First-principles data

crystal & space group & theory & absolute Raman efficiency of the dominant line at wavenumbers greater than 50 cm⁻¹ [10⁻⁹ per cm and steradian] & total Raman dS/dΩ (non-LO modes with ω > 50 cm⁻¹) [10⁻⁹ per cm and steradian] & fraction of the total integrated Raman intensity in the strongest peak [%] & maximum zone-center phonon frequency without the nonanalytic correction [1/cm] \\
\hline
KHf2N3 & I4/mmm & r²SCAN & 612.4 & 1501.2 & 41 & 816 \\
NaZr2N3 & P-3m1 & r²SCAN & 953.8 & 2199.7 & 43 & 629 \\